Computed values

Crystal & Symmetry & System & Theory & Remark & Result \\
\hline
Sc$_2$TiGa$_9$ & P4/mmm & Si$_\text{Ga}$ defect (site 4 of 4), 1 in 18 & HSE06 & - & electronic density of states near the Fermi level (within about 0.4 eV) 0.353 states/eV per atom \\
BaCaIr$_2$N$_2$ & P$\bar{4}$m2 & Ca$_\text{Ir}$[0] defect, 24-atom cell & TM & - & electronic density of states near the Fermi level (within about 0.4 eV) 0.366 states/eV per atom \\
IrRh$_4$ & R$\bar{3}$m & Ag$_\text{Rh}$ defect (next to 3 Ir and 9 Rh), 1 in 28 & optPBE-vdW & - & electronic density of states near the Fermi level (within about 0.4 eV) 1.320 states/eV per atom \\
ZrPt6Sn & P4/mmm & - & r²SCAN & - & electronic density of states near the Fermi level (within about 0.4 eV) 0.296 states/eV per atom \\
monoclinic BaIrO$_3$ & C2/m & Sn$_\text{Ir}$ defect (site 2 of 4), 1 in 6 & r²SCAN & - & electronic density of states near the Fermi level (within about 0.4 eV) 0.326 states/eV per atom; DOS spin polarization near E$_F$ -38.49 %; total spin magnetic moment of the cell 2.999 Bohr magnetons; largest local spin magnetic moment μ$_{spin}$ 0.435 Bohr magnetons \\
Hf6PdIn2 & P-62m & neutral Hf vacancy (13-fold site), 27-atom cell & HSEsol & - & electronic density of states near the Fermi level (within about 0.4 eV) 0.594 states/eV per atom \\
Nb4InGaC2 & P-6m2 & neutral C vacancy, 32-atom cell & HSE06 & - & electronic density of states near the Fermi level (within about 0.4 eV) 0.368 states/eV per atom \\
Ge3SiC & Cm & P substituting for C (next to 3 Ge and 1 Si), 1 in 6 & TM & - & electronic density of states near the Fermi level (within about 0.4 eV) 0.123 states/eV per atom \\
Ni$_6$CuAgAl$_4$ & I4/mmm & - & LDA & - & electronic density of states near the Fermi level (within about 0.4 eV) 0.466 states/eV per atom; mixing enthalpy with respect to P4/mmm Ni$_3$CuAl$_2$ and P4/mmm Ni$_3$AgAl$_2$ 20.03 meV atom⁻¹ \\
LaNi$_2$Al$_5$ & Immm & - & r²SCAN & - & electronic density of states near the Fermi level (within about 0.4 eV) 0.323 states/eV per atom \\
MnNi$_6$Sb & P$\bar{6}$m2 & Mg$_\text{Mn}$ defect, 16.7% Mg & N12 & not the ground state & electronic density of states near the Fermi level (within about 0.4 eV) 1.093 states/eV per atom; DOS spin polarization near E$_F$ 4.84 %; total spin magnetic moment of the cell 22 Bohr magnetons; largest local spin magnetic moment μ$_{spin}$ 3.317 Bohr magnetons \\
Ti$_3$Ni$_2$Au$_3$ & P$\bar{6}$2m & Hf$_\text{Ti}$ defect, 1 in 9 & HSE06 & doubtful: the average over energy may be far from the value at the Fermi level itself, and can even change the other way & electronic density of states near the Fermi level (within about 0.4 eV) 0.484 states/eV per atom \\
TiIr$_3$O$_8$ & R$\bar{3}$ & - & r²SCAN & - & electronic density of states near the Fermi level (within about 0.4 eV) 0.451 states/eV per atom \\
Fe$_5$Al$_8$ & I$\bar{4}$3m & Sn$_\text{Fe}$ defect (12-fold site), 1 in 10 & r²SCAN & - & electronic density of states near the Fermi level (within about 0.4 eV) 0.394 states/eV per atom; DOS spin polarization near E$_F$ -30.91 %; total spin magnetic moment of the cell 14.12 Bohr magnetons; largest local spin magnetic moment μ$_{spin}$ 2.091 Bohr magnetons \\
Ti$_2$Rh$_5$Si & Pbam & Ta$_\text{Ti}$ defect, 25% Ta & MS-PBEl & - & electronic density of states near the Fermi level (within about 0.4 eV) 0.329 states/eV per atom \\
Sr$_2$Cu$_4$GeAs$_3$ & P$\bar{4}$m2 & V$_\text{As}$[0] defect (5-fold site), 30-atom cell & N12 & - & electronic density of states near the Fermi level (within about 0.4 eV) 0.352 states/eV per atom \\
Cs2Tl2Te2S & P-1 & - & optB88-vdW & - & electronic density of states near the Fermi level (within about 0.4 eV) 0.327 states/eV per atom \\
TaIrCo6 & P4/mmm & - & r2SCAN+rVV10 & - & electronic density of states near the Fermi level (within about 0.4 eV) 0.859 states/eV per atom; DOS spin polarization near E$_F$ -52.76 %; largest local spin magnetic moment μ$_{spin}$ 1.852 Bohr magnetons \\
In$_2$Bi$_2$Te$_5$ & P$\bar{3}$m1 & Pb$_\text{In}$ defect, 1 in 8 & HSE06+D3(BJ) & doubtful & electronic density of states near the Fermi level (within about 0.4 eV) 0.301 states/eV per atom \\
CdI2-type PdTe$_2$ & - & - & HSE12s & - & electronic density of states near the Fermi level (within about 0.4 eV) 0.359 states/eV per atom \\
Au$_3$Ag$_7$Sn & P3m1 & V$_\text{Ag}$[0] defect (next to 7 Ag, 2 Au and 2 Sn), 33-atom cell & PBEsol & - & electronic density of states near the Fermi level (within about 0.4 eV) 0.291 states/eV per atom \\
TaPt2Se5Te & Cm & - & PBEsol & - & electronic density of states near the Fermi level (within about 0.4 eV) 0.333 states/eV per atom \\
BaCaZn & P4/mmm & - & HSE06 & - & electronic density of states near the Fermi level (within about 0.4 eV) 0.741 states/eV per atom; Voigt–Reuss–Hill shear modulus 12.13 GPa; Young's modulus (Voigt–Reuss–Hill average) 29.57 GPa; C$_{11}$ 37.63 GPa; C$_{12}$ 7.09 GPa; C$_{13}$ 10.56 GPa \\
Sc2RhIn8 & P4/mmm & neutral In interstitial, 33-atom cell & HSE06 & - & electronic density of states near the Fermi level (within about 0.4 eV) 0.351 states/eV per atom \\
Pd$_5$AuIn$_3$ & P6$_3$/mcm & - & r2SCAN+SOC & - & electronic density of states near the Fermi level (within about 0.4 eV) 0.340 states/eV per atom \\
Ni2InTe & Pbcm & - & PBEsol & - & electronic density of states near the Fermi level (within about 0.4 eV) 0.569 states/eV per atom \\
ScCoPdZn & F-43m & Pt substituting for Pd, 1 in 8 & r²SCAN & - & electronic density of states near the Fermi level (within about 0.4 eV) 0.462 states/eV per atom \\
ZrCuAl$_2$ & C2/m & Cu$_\text{Al}$[0] defect, 36-atom cell & HSE06 & - & electronic density of states near the Fermi level (within about 0.4 eV) 0.301 states/eV per atom \\
orthorhombic ReW$_{3}$S$_{4}$Se$_{4}$ & Pmm2, #25 & neutral selenium-on-tungsten antisite defect (Se$_\text{W}$) (site 1 of 3), 24-atom host supercell & vdW-DF-C09 & - & electronic density of states near the Fermi level (within about 0.4 eV) 0.399 states/eV per atom \\
Y3AlN & Pm-3m & In substituting for Al, 1 in 8 & r2SCAN+SOC & - & electronic density of states near the Fermi level (within about 0.4 eV) 0.378 states/eV per atom \\
Ca2Ag4Zn3Al & C222 & Cd substituting for Zn (8-fold site), 1 in 9 & r2SCAN+SOC & doubtful & electronic density of states near the Fermi level (within about 0.4 eV) 0.398 states/eV per atom \\
Y$_5$InGa$_2$ & I4/mcm & - & HSE06 & - & electronic density of states near the Fermi level (within about 0.4 eV) 0.637 states/eV per atom \\